Computed values

crystal & space group & theory & remark & enthalpy of mixing ΔH_mix from the F-43m end members BN and BP [meV atom⁻¹] \\
\hline
B2PN & P-4m2 & revPBE & doubtful: it includes the strain energy of another functional's geometry & 527.7 \\